Task: estimate the r2SCAN+rVV10 result for NdFeTe3 [Pmc21].
Answer: volume per atom 29 Å3/atom